Calculated properties

Pd5Ni (space group P4/mmm) / HISS (remark: doubtful) / wavenumber of the lowest-lying optical phonon at the Brillouin zone centre (negative if imaginary) -150.2 1/cm
PdCu2Ag (space group P4/mmm), on the lattice of PdCu2In / r²SCAN / average band velocity magnitude at EF 8.006 10⁵ m/s
Ga5PAsSb3 (space group Imm2) / GGA-PBEsol / cell volume per atom 25.5 Å^3/atom
FrScSe2 (space group R-3m) / HISS (remark: without LO-TO splitting) / highest Γ-point phonon frequency 280 1/cm
Nb6PtAg (space group Pm-3) / HSE06 / calculated electronic band gap 0.00 eV
Cs2Rb2CdP2 (space group R-3m) / optB88-vdW / electron effective mass 0.28 m_e
LuGeTe3 (space group P-31m) / SevenNet-0+D3(BJ) (machine-learned potential) (remark: without LO-TO splitting) / highest Γ-point phonon frequency 228 1/cm
BaCu2HfS4 (space group I222), +1.2% uniaxial strain along [100] / GLLB-SC / calculated lowest direct band-gap energy E_dir 3.130 eV
Hg3STe2 (space group Cc) / r²SCAN / heat of formation -0.19 eV atom⁻¹
β-Mg2Si, +2.4% uniaxial strain along [001], other dimensions held / HSE06 / calculated electronic band gap 0.51 eV; vs observed: unstrained Mg2Si (antifluorite, Fm-3m): band gap = 0.77 eV (0 K)
Cs2Au2TiS4 (space group C222) / PET-MAD-S 1.6 (machine-learned potential) / shear modulus (VRH average) 18.80 GPa / Young's modulus (Voigt–Reuss–Hill average) 46.83 GPa / largest normal-mode wavenumber at the simulation cell's Brillouin-zone center 381.1 1/cm / νH 0.245 / polycrystalline longitudinal elastic wave velocity vl 3.132 km/s / aggregate shear-wave velocity VS 1.820 km/s
B20 RuGe (space group P213), -2% uniaxial strain along [001] / GGA-PBEsol / wavenumber of the lowest-lying optical phonon at the Brillouin zone centre (negative if imaginary) 114.0 1/cm